First-principles data

Within r2SCAN+rVV10, AgAsS (Pnma, #62) is found to have a shear modulus of 10 GPa and a Young's modulus of 29 GPa.

Within r2SCAN+rVV10, Mg2GaSbN4 (Pc, #7) is found to have a density of 4.80 g/cm³, an energy above competing phases of 7 meV/atom and a cohesive energy of 4.21 eV/atom.

Zr2CSb(10-10) (P6_3/mmc, #194) was studied in DFT-r2SCAN, where its work function equals 4.15 eV.

Sb2OSeS (C2/m, #12) was studied in the Bethe-Salpeter equation for an X-ray absorption spectrum (on r2SCAN's bands), where its cross-section at the first peak of the S K edge by the Bethe-Salpeter equation equals 0.30 Mb.

Ba2ZnO3(1 0 0) (C2/c, #15) was studied in DFT-r2SCAN, where its surface energy equals 0.72 J/m2.

Within the bands' velocities (r2SCAN, with PBEsol's spin-orbit correction), CaHf3O (Cmcm, #63) is found to have a plasma energy in r2SCAN, with any correction for spin-orbit coupling of 2.83 eV.

Li5Ga6(0 2 1) (Cmmm, #65) was studied in DFT-r2SCAN, where its surface energy equals 0.58 J/m2.

chalcopyrite LiGaTe2 was studied in derived from AMSET without the carriers' screening of phonons (r2SCAN's bands fitted to HSE06's, with spin-orbit coupling), and from the phonons' Boltzmann equation (r2SCAN), where its peak figure of merit with electrons at 600 K for the lattice scaled from 300 K equals 0.261.

Zn4V2O9 (P2_1, #4) was studied in r2SCAN+U, where its shear modulus equals 36 GPa and its Young's modulus equals 98 GPa.

LuNi4As2(2 1 0) (P4_2/mnm, #136) (no spin) was studied in DFT-r2SCAN, where its surface energy equals 1.59 J/m2.

Within G0W0 from r2SCAN, Nb2Ru3Zn (P-3m1, #164) is found to have a lifetime of electrons at 2 eV by G0W0 of 10.6 fs, an inelastic mean free path of electrons at 2 eV by G0W0 of 3.3 nm, an inelastic mean free path of electrons at 5 eV by G0W0 of 1.8 nm, a lifetime of holes at 2 eV by G0W0 of 18.0 fs and an inelastic mean free path of holes at 2 eV by G0W0 of 5.5 nm.

Within DFT-HSE06, Li2W2O7 (P-1) is found to have a net moment of 0.00 μB/atom.

CaAg2Ge2 (I4/mmm, #139) was studied in DFT-r2SCAN, where its spin polarisation of the current, negative for the minority spin equals 0.00 %, its lowest plasma frequency of any direction equals 4.97 eV, its highest plasma frequency of any direction equals 6.28 eV, its resistivity times mean free path equals 15.7 10⁻¹⁶ Ω m², its resistivity times mean free path, along the best axis equals 12.0 10⁻¹⁶ Ω m² and its resistivity times mean free path, along the worst axis equals 18.6 10⁻¹⁶ Ω m².

Within r2SCAN+rVV10, CaCdSeS (P3m1, #156) is found to have a density of 3.93 g/cm³, an energy above competing phases of 166 meV/atom and a cohesive energy of 3.77 eV/atom.

LaCuTe2 (P2_1/c, #14) was studied in DFT-r2SCAN, where its shear modulus equals 26 GPa and its Young's modulus equals 67 GPa.

Within DFT-r2SCAN, ordered Zr0.25Ti0.75N (Cmmm, #65) is found to have a bulk modulus of 282 GPa.

Within DFT-PBEsol, Ac3Bi2Te (Immm, #71) is found to have a shear modulus of 27 GPa and a Young's modulus of 68 GPa.

Within DFT-r2SCAN, DyCd2(10-12) (P6/mmm, #191) is found to have a work function of 3.43 eV.

Within time-dependent r2SCAN, double perovskite Ba2YIrO6 is found to have a main peak of electron energy loss by TDDFT of 26.5 eV.

Within r2SCAN-L, K2CdGeS4 (I-42m) is found to have a change of ¹¹³Cd's shielding with volume of 10.25 ppm per % and a largest span of ¹¹³Cd's shielding of 80 ppm.

Sc4GeSe3 (I4/mmm, #139) was studied in DFT-r2SCAN, where its ratio of the second-greatest to the greatest of the three principal plasma energies equals 1, its share of sunlight that a flat surface absorbs equals 57 %, its transmittance of daylight through a film 10 nm thick equals 44 %, its plasmonic quality −ε1/ε2 at 633 nm equals 0.00, its reflectance at 633 nm equals 33 % and its contrast of the reflectance between polarisations at 633 nm equals 1 points.

Within r2SCAN+rVV10, Pb2EuI6 (R-3m, #166) (remark: without scattering by spins) is found to have a mean lattice thermal conductivity with one isotope of each element at 300 K by the Boltzmann equation in r2SCAN of 0.67 W/(m K).

ZnNiMnO4 (Imma) (temperature: 300) was studied in Boltzmann equation in PET-OMat, on a structure that the potential relaxed and DFT didn't, where its share of the lattice thermal conductivity that is tunnelling between modes at 300 K by the Boltzmann equation in a learned potential equals 1.75 %, its share of the heat-carrying phonons' scattering that is by four-phonon collisions at 300 K by the Boltzmann equation in a learned potential equals 5.6 %, its free path beyond which half of the heat is carried at 300 K by the Boltzmann equation in a learned potential equals 101.0 nm, its lattice thermal conductivity along a at 300 K by the Boltzmann equation in a learned potential equals 14.88 W/(m K), its lattice thermal conductivity along b at 300 K by the Boltzmann equation in a learned potential equals 20.68 W/(m K) and its lattice thermal conductivity along c at 300 K by the Boltzmann equation in a learned potential equals 17.92 W/(m K).

Within r2SCAN+rVV10, Sc2InS (P6_3/mmc, #194) is found to have a redness a* less yellowness b* of -13.